{"compound": "Rb₃TaS₄", "space_group": "Pnma, No. 62", "method": "r2SCAN+rVV10", "mean Bader basin volume (Rb) [Å³]": 28.6, "mean Bader basin volume (Ta) [Å³]": 14.6, "mean Bader basin volume (S) [Å³]": 37.7}
{"compound": "YbWF₆", "space_group": "P1̄, No. 2", "method": "r2SCAN+U", "energy of formation [eV/atom]": -3.30}